Calculated properties

Task: estimate the DFT (r2SCAN) result for Sc6Sn2Ge (P-62m, hexagonal).
Answer: states at the Fermi level 0.40 per eV per atom

Task: estimate the DFT (r2SCAN) result for Hf4Co3Ni (R-3m).
Answer: states at the Fermi level 0.61 per eV per atom

Task: estimate the DFT (r2SCAN) result for Ba2SrCaAu (P4/mmm, tetragonal).
Answer: states at the Fermi level 0.72 per eV per atom

Task: estimate the DFT (r2SCAN) result for Li6AuCd5 (Immm, orthorhombic).
Answer: states at the Fermi level 0.29 per eV per atom

Task: estimate the DFT (r2SCAN) result for YZr2Si2 (P4/mbm).
Answer: states at the Fermi level 0.86 per eV per atom

Task: estimate the DFT (r2SCAN) result for Zr2NiPtCu2In2 (P-4m2, tetragonal).
Answer: states at the Fermi level 0.35 per eV per atom

Q: What does DFT (r2SCAN) give for La3RhGe2 (Pnma, orthorhombic)?
A: The states at the Fermi level is 0.16 per eV per atom.

Q: What does DFT (r2SCAN) give for MnPd7Au4 (P-1, triclinic)?
A: The states at the Fermi level is 0.48 per eV per atom.

Q: What does DFT (r2SCAN) give for ScAg5Zn6 (Immm, orthorhombic)?
A: The states at the Fermi level is 0.33 per eV per atom.

Q: What does DFT (r2SCAN) give for Sc4C2ON (I-4m2, tetragonal)?
A: The states at the Fermi level is 0.36 per eV per atom.

Q: What does DFT (r2SCAN) give for Sc3GeTe2 (Fddd, orthorhombic)?
A: The states at the Fermi level is 0.43 per eV per atom.

Task: estimate the r²SCAN+rVV10 result for CsAmTe4 (P4/nbm, tetragonal).
Answer: states at the Fermi level 0.48 per eV per atom

Task: estimate the DFT (r2SCAN) result for Sr2AlZrS5 (Cmc21, orthorhombic).
Answer: states at the Fermi level 0.25 per eV per atom

Q: What does DFT (r2SCAN) give for Ti6MnGa2 (P-62m)?
A: The states at the Fermi level is 0.92 per eV per atom.

Q: What does DFT (r2SCAN) give for Pt5Zn (C2/m, monoclinic)?
A: The states at the Fermi level is 0.94 per eV per atom.

Q: What does DFT (r2SCAN) give for Mg12Ag6Al (R-3)?
A: The states at the Fermi level is 0.31 per eV per atom.

Q: What does DFT (r2SCAN) give for wilkmanite (trinickel tetraselenide)?
A: The states at the Fermi level is 0.42 per eV per atom.

Q: What does DFT (r2SCAN) give for Ca5Cu2 (C2/c, monoclinic)?
A: The states at the Fermi level is 0.82 per eV per atom.

Q: What does DFT (r2SCAN) give for Ba2Pd7 (R-3m, rhombohedral)?
A: The states at the Fermi level is 0.73 per eV per atom.

Task: estimate the DFT (r2SCAN) result for Y4CoSe2S (P2/m).
Answer: states at the Fermi level 0.23 per eV per atom

Task: estimate the DFT (r2SCAN) result for KNa2ThF8 (I-4m2, tetragonal).
Answer: states at the Fermi level 0.62 per eV per atom

Q: What does DFT (r2SCAN) give for HfZrZn17 (R3m)?
A: The states at the Fermi level is 0.22 per eV per atom.

Q: What does DFT (r2SCAN) give for Hf2ZrCu (P4/mmm, tetragonal)?
A: The states at the Fermi level is 0.67 per eV per atom.

Task: estimate the r²SCAN+rVV10 result for Hf2CBi2 (R-3m).
Answer: states at the Fermi level 0.32 per eV per atom

Task: estimate the DFT (r2SCAN) result for Nb2CoB2 (Immm).
Answer: states at the Fermi level 0.45 per eV per atom

Q: What does DFT (r2SCAN) give for Sr5Ga2 (Ibam, orthorhombic)?
A: The states at the Fermi level is 0.16 per eV per atom.

Q: What does DFT (r2SCAN) give for TaNbIrPt (Pmmm, orthorhombic)?
A: The states at the Fermi level is 0.64 per eV per atom.

Q: What does DFT (r2SCAN) give for Y2CuAl8 (P4/mmm, tetragonal)?
A: The states at the Fermi level is 0.33 per eV per atom.

Q: What does DFT (r2SCAN) give for Ti2TaPt (P42/mmc, tetragonal)?
A: The states at the Fermi level is 0.67 per eV per atom.

Q: What does r²SCAN+U give for Tl2AgNpBr8 (P2/m, monoclinic)?
A: The states at the Fermi level is 0.50 per eV per atom.

Q: What does r²SCAN+rVV10 give for 4Ha-niobium diselenide?
A: The states at the Fermi level is 0.34 per eV per atom.

Task: estimate the DFT (r2SCAN) result for Sc2Co2Ge2C (C2/m).
Answer: states at the Fermi level 0.54 per eV per atom